Computed values

With DFT-r2SCAN, we obtain for HoFe2B2 in I4/mmm a local magnetic moment on Ho excluding 4f moments of -0.06 μ_B, a local magnetic moment on Fe excluding 4f moments of 1.77 μ_B and a local magnetic moment on B excluding 4f moments of -0.15 μ_B.

Calculations on Er7FeI12 in R-3 with r2SCAN+rVV10 yield a local magnetic moment on Fe excluding 4f moments of -0.47 μ_B.

Calculations on PuNdSbI₂ in P3m1, no. 156 with r2SCAN+rVV10 yield a local magnetic moment on Pu excluding 4f moments of 5.23 μ_B and a local magnetic moment on Sb excluding 4f moments of -0.06 μ_B.

With DFT-r2SCAN, we obtain for intermetallic DyFe₄Al₈ in I4/mmm, no. 139 a local magnetic moment on Dy excluding 4f moments of -0.10 μ_B and a local magnetic moment on Fe excluding 4f moments of 2.00 μ_B.

With DFT-r2SCAN, we obtain for the dysprosium titanium silicide Dy₂Ti₃Si₄ in P4₁2₁2, no. 92 a local magnetic moment on Dy excluding 4f moments of 0.04 μ_B.

With r2SCAN+rVV10, we obtain for the dysprosium cobalt telluride Dy₆CoTe₂ in P6̄2m, no. 189 a local magnetic moment on Co excluding 4f moments of 1.00 μ_B.

With DFT-r2SCAN, we obtain for the erbium iron germanide ErFe₂Ge₂ in I4/mmm, no. 139 a local magnetic moment on Fe excluding 4f moments of 2.75 μ_B and a local magnetic moment on Ge excluding 4f moments of -0.05 μ_B.

Calculations on intermetallic Pr₂Co₂Al in Immm, no. 71 with DFT-r2SCAN yield a local magnetic moment on Pr excluding 4f moments of -0.10 μ_B and a local magnetic moment on Co excluding 4f moments of 1.53 μ_B.

Calculations on quadruple perovskite Mn₄Cu₃SmO₁₂ with r2SCAN+U yield a local magnetic moment on Cu excluding 4f moments of -0.64 μ_B, a local magnetic moment on Mn excluding 4f moments of 2.89 μ_B and a local magnetic moment on O excluding 4f moments of -0.10 μ_B.

Calculations on Er2CuGe4O12 in P-1 with DFT-r2SCAN yield a local magnetic moment on Cu excluding 4f moments of 0.71 μ_B.

With DFT-r2SCAN, we obtain for Ho2CuB4O10 in P21/c a local magnetic moment on Cu excluding 4f moments of 0.68 μ_B.

With DFT-r2SCAN, we obtain for intermetallic TbMn₆Sn₆ in P6/mmm, no. 191 a local magnetic moment on Tb excluding 4f moments of -0.21 μ_B and a local magnetic moment on Mn excluding 4f moments of 3.74 μ_B.

With DFT-r2SCAN, we obtain for the lithium praseodymium rhodium oxide LiPr₂RhO₆ in P2₁/c, no. 14 a local magnetic moment on Rh excluding 4f moments of 0.91 μ_B.

With DFT-r2SCAN, we obtain for intermetallic TmFe₆Ga₆ in Immm, no. 71 a local magnetic moment on Tm excluding 4f moments of -0.15 μ_B.

With DFT-r2SCAN, we obtain for Ca3Tb2PuN6 in C2/m a local magnetic moment on Pu excluding 4f moments of 2.39 μ_B.

With DFT-r2SCAN, we obtain for the terbium iron carbide Tb₂Fe₁₇C₃ in R3̄m, no. 166 a local magnetic moment on Tb excluding 4f moments of -0.11 μ_B and a local magnetic moment on C excluding 4f moments of -0.14 μ_B.

Calculations on PrCd in Pm-3m with DFT-r2SCAN yield a local magnetic moment on Pr excluding 4f moments of 0.24 μ_B.

Calculations on Th2Zn17-type Sm2Fe15Al2 in R-3m with DFT-r2SCAN yield a local magnetic moment on Sm excluding 4f moments of -0.36 μ_B and a local magnetic moment on Al excluding 4f moments of -0.14 μ_B.

Calculations on Nd3FeO6 in Cmc21 with r2SCAN+U yield a local magnetic moment on Fe excluding 4f moments of 3.74 μ_B.

With DFT-r2SCAN, we obtain for the erbium cobalt boride ErCo₄B in P6/mmm, no. 191 a local magnetic moment on B excluding 4f moments of -0.07 μ_B.

Calculations on the neodymium uranium bromide NdUBr₆ in Amm2, no. 38 with r2SCAN+rVV10 yield a local magnetic moment on U excluding 4f moments of 2.75 μ_B.

Calculations on the promethium plutonium bromide PmPuBr₅ in P2₁/m, no. 11 with r2SCAN+rVV10 yield a local magnetic moment on Pm excluding 4f moments of 0.11 μ_B and a local magnetic moment on Pu excluding 4f moments of 5.26 μ_B.

Calculations on Ca2DyUO6 in R3 with r2SCAN+U yield a local magnetic moment on U excluding 4f moments of 0.90 μ_B.

With r2SCAN+U, we obtain for the strontium holmium molybdenum oxide Sr₂HoMoO₆ in P2₁/c, no. 14 a local magnetic moment on Mo excluding 4f moments of 0.54 μ_B.